r2SCAN+rVV10 predicts that the reaction Si-C + H2S → Si-SH + H-C of one molecule with one Si-C bond in amorphous SiC:H dielectric whose H atomic fraction is 42% (represented by Si₄₀C₄₄H₆₀) (product end of the path, representative 1.86 Å Si–C bond, Si with 1 H and 3 C, departing C with 4 Si at 95°, 104° and 109° to the bond) (remark: the glass is a bond-switching model) has an atoms-in-molecules (AIM) charge on the Si undergoing attack of 2.66 e, an AIM charge on the departing carbon atom of -1.95 e, a Bader charge of the molecule-derived S of -0.63 e and a q_Bader(transferred H) of -0.07 e. r2SCAN+rVV10 gives the reaction Si-O + H2 → Si-H + H-O of one molecule with one Si-O bond in a-SiO_x with x = 1.75 (simulation cell: Si₄₀O₇₀) (after reaction at a typical 1.62 Å bond between the Si under attack (4 O neighbors) and the leaving O (2 Si neighbors, bond angle 125°)) (remark: the glass is a bond-switching model) an atoms-in-molecules (AIM) charge on the Si undergoing attack of 3.14 e, an AIM charge on the departing oxygen atom of -1.50 e, a net Bader charge on the reacting molecule's attacking H of -0.66 e and a q_Bader(transferred H) of 0.68 e.